Computed values

| Formula | Symmetry | Case | Theory | Result | measured |
|---|---|---|---|---|---|
| Y3Te4 | No. 166 | - | r2SCAN+rVV10 | heat of formation -1.58 eV/atom | - |
| NbO-type WN | - | (110) surface | r²SCAN | surface energy per unit area 2.46 J/m² | - |
| double perovskite Sr2AlTaO6 | Fm-3m | - | HSE | calculated minimum direct band gap 5.28 eV; calculated Eg^SOC 5.18 eV; ρ_calc 6.76 g/cc; energy relative to competing phases -38 meV atom⁻¹ | - |
| Zn5SeS4 | No. 82 | temperature: 300 | r²SCAN | maximum directional lattice thermal conductivity at room temperature from the Boltzmann transport equation with r2SCAN 23.85 W/(m K); isotropic average of the lattice thermal conductivity tensor at room temperature without isotopic disorder (phonon Boltzmann equation, r2SCAN meta-GGA) 24.81 W/(m K); 4ph scattering rate Γ_4ph normalised by the total rate for heat-carrying modes at room temperature (BTE with r2SCAN force constants) 16.0 %; mean free path above which phonons carry half of the heat at room temperature (Boltzmann transport, r²SCAN) 251.0 nm; κph,a (300 K, r2SCAN BTE) 23.85 W/(m K); component of the lattice thermal conductivity tensor along b at room temperature (DFT-r2SCAN, BTE) 23.85 W/(m K) | - |
| Rb2BaSnTe4 | P212121 | - | HSE | calculated Eg 1.98 eV | - |
| Sr2GaNbO6 | No. 87 | gap: G0W0, wavelength: 193, period: 100, width: 30, height: 150 | r2SCAN with the gap of G0W0@r2SCAN, with independent particles | 193 nm refractive index (RI) of the film 2.87; 193 nm k value of the film 1.12 | - |
| Co2TeO6 | P42/mnm | - | HSE | calculated minimum direct band gap 2.94 eV; calculated Eg^SOC 2.93 eV | - |
| Sc2AsTe | No. 166 | - | r²SCAN | ρ_calc 5.29 g/cc; energy relative to competing phases 40 meV atom⁻¹; electronic density of states at the Fermi level N(EF) 0.47 per eV per atom | - |
| MnTiSiO5 | P-1 | - | a learned potential, harmonic, on a structure that the potential relaxed and DFT didn't | lowest zone-center optical phonon frequency (MLIP, imaginary shown as negative) -177 cm-1; highest zone-centre mode wavenumber from an ML force field neglecting LO/TO splitting 1011 cm-1; lowest phonon frequency at cell-doubling wavevectors from a machine-learning potential (negative if imaginary) -167 cm-1; MLIP minimum phonon frequency ω_min (negative if imaginary, otherwise 0) -177 cm-1; phonon ω_max (MLIP) 1068 cm-1 | - |
| oP10-CrB4 | - | - | r2SCAN, with independent particles | 365 nm k value of the film 2.45; 365 nm refractive index (RI) of the film 2.96 | - |
| Fe2TaGa | Fm-3m | - | r²SCAN | calculated Eg 0.00 eV | - |
| Ca3Mg2Al4Si4As2 | No. 12 | - | r²SCAN | shear modulus 46 GPa; tensile modulus 109 GPa | - |
| Th2InN | No. 129 | - | r²SCAN | net magnetization 0.00 μ_B/atom | - |
| LaYZnGaGeAsO2 | No. 160 | - | r²SCAN | ρ_calc 6.02 g/cc; energy relative to competing phases 79 meV atom⁻¹; cohesive energy (E_coh) 4.99 eV/atom | - |
| η-AuSn4 | No. 68 | - | GGA-PBEsol | net magnetization 0.00 μ_B/atom | - |
| HgZnBe3Te4 | No. 156 | temperature: 300 | Boltzmann equation in PET-MAD, on a structure that the potential relaxed and DFT didn't | mean LTC at room temperature (phonon Boltzmann equation, machine-learned force field) 8.48 W/(m K); κL along the highest-κL direction (BTE, MLIP, 300 K) 11.02 W/(m K); LTC in the most thermally resistive direction at room temperature from the phonon Boltzmann equation with MLIP force constants 3.40 W/(m K); ratio of maximum to minimum directional lattice thermal conductivity at room temperature from the Boltzmann transport equation with a machine learning interatomic potential 3.24; Tr(κL)/3 of the isotope-pure crystal at room temperature from the phonon Boltzmann equation with an ML interatomic potential 9.28 W/(m K); mean relative phonon linewidth at room temperature (BTE, machine-learning potential) 0.80 % | - |
| double perovskite Ca2FeWO6 | No. 14 | - | r2SCAN+U | incompressibility 151 GPa | - |
| TlTbF4 | No. 156 | (01-11) surface | r²SCAN | surface energy per unit area 0.41 J/m² | - |
| KSrBi2O6 | No. 121 | - | r²SCAN | average volume per atom 15.0 Å3/atom | - |
| β-AgI | No. 186 | - | optB86b-vdW | calculated Eg 1.25 eV | band gap = 2.8 eV (wurtzite, 300 K) |
| ZnInAlGeN4 | No. 82 | - | r2SCANh | average volume per atom 11.9 Å3/atom | - |
| FeNbO4 | No. 59 | - | r2SCAN+U | net magnetization 0.00 μ_B/atom | - |
| Li6SnGe | No. 123 | spin-orbit: if heavy | Eliashberg theory (on r2SCAN's linear response, with PBEsol's spin-orbit correction) | superconducting Tc within the isotropic approximation to Eliashberg theory 0.8 K; anisotropic Eliashberg Tc with the r2SCAN functional (incl. SOC correction, if any) 0.8 K; total EPC strength 0.47; r2SCAN logarithmically averaged phonon energy ħω_log, with the spin-orbit coupling correction if any 16.1 meV; linear specific heat coefficient γel (r2SCAN, incl. any SOC correction) 8.89 mJ/(mol K²); clean-limit λL (r2SCAN, SOC-corrected where applicable) 45 nm | - |
| Hf3C2N | No. 12 | (131) surface | r²SCAN | surface energy per unit area 1.77 J/m² | - |